At the r2SCAN meta-GGA level, Y6Mg23Ru in Fm-3m shows an ε″ (interband, 3 eV) of 8.1 and an ε″ (interband, 5 eV) of 2.7.
According to r2SCAN meta-GGA, Mg3Pt7 in C2/m has an ε″ (interband, 3 eV) of 14 and an ε″ (interband, 5 eV) of 5.4.
According to r2SCAN meta-GGA, Hf2Pt3Zn in P4mm has an ε″ (interband, 3 eV) of 16 and an ε″ (interband, 5 eV) of 16.
At the r2SCAN meta-GGA level, CaAuIn6 in P4/mmm shows an ε″ (interband, 0.5 eV) of 54, an ε″ (interband, 0.75 eV) of 38, an ε″ (interband, 1 eV) of 40, an ε″ (interband, 1.25 eV) of 38, an ε″ (interband, 1.5 eV) of 39 and an ε″ (interband, 2 eV) of 29.
At the r2SCAN meta-GGA level, Ti3MoN4 in Pm-3m shows an ε″ (interband, 3 eV) of 3.8 and an ε″ (interband, 5 eV) of 6.2.
At the r2SCAN meta-GGA level, BaPd12Ge6 in R-3m shows an ε″ (interband, 3 eV) of 9.3 and an ε″ (interband, 5 eV) of 6.6.
At the r2SCAN meta-GGA level, YSc2Ga4 in Immm shows an ε″ (interband, 0.5 eV) of 35, an ε″ (interband, 0.75 eV) of 28, an ε″ (interband, 1 eV) of 24, an ε″ (interband, 1.25 eV) of 22, an ε″ (interband, 1.5 eV) of 28 and an ε″ (interband, 2 eV) of 14.
According to r2SCAN meta-GGA, Sc5Pd6Ag in Immm has an ε″ (interband, 3 eV) of 7.0 and an ε″ (interband, 5 eV) of 14.
At the r2SCAN meta-GGA level, TaMn2Ga5 in I4/mmm shows an ε″ (interband, 0.5 eV) of 40, an ε″ (interband, 0.75 eV) of 41, an ε″ (interband, 1 eV) of 33, an ε″ (interband, 1.25 eV) of 27, an ε″ (interband, 1.5 eV) of 27 and an ε″ (interband, 2 eV) of 26.
At the r2SCAN meta-GGA level, TaPd2Cu2 in C2/m shows an ε″ (interband, 3 eV) of 18 and an ε″ (interband, 5 eV) of 9.4.
According to r2SCAN meta-GGA, Pd3AgS in Pma2 has an ε″ (interband, 0.5 eV) of 22, an ε″ (interband, 0.75 eV) of 19, an ε″ (interband, 1 eV) of 31, an ε″ (interband, 1.25 eV) of 25, an ε″ (interband, 1.5 eV) of 18 and an ε″ (interband, 2 eV) of 12.
At the r2SCAN meta-GGA level, InSe in I4/mmm shows an ε″ (interband, 3 eV) of 20 and an ε″ (interband, 5 eV) of 7.5.
At the r2SCAN meta-GGA level, AcPdSi3 in I4mm shows an ε″ (interband, 3 eV) of 22 and an ε″ (interband, 5 eV) of 7.8.
According to r2SCAN meta-GGA, SrAgGa3 in I4mm has an ε″ (interband, 0.5 eV) of 29, an ε″ (interband, 0.75 eV) of 16, an ε″ (interband, 1 eV) of 16, an ε″ (interband, 1.25 eV) of 26, an ε″ (interband, 1.5 eV) of 42 and an ε″ (interband, 2 eV) of 12.
According to r2SCAN meta-GGA, Ca3CuIn3Ge2 in P-62m has an ε″ (interband, 0.5 eV) of 9.5, an ε″ (interband, 0.75 eV) of 9.9, an ε″ (interband, 1 eV) of 30, an ε″ (interband, 1.25 eV) of 42, an ε″ (interband, 1.5 eV) of 32 and an ε″ (interband, 2 eV) of 35.
At the r2SCAN meta-GGA level, Zr2AuGa in P4/mmm shows an ε″ (interband, 3 eV) of 15 and an ε″ (interband, 5 eV) of 9.7.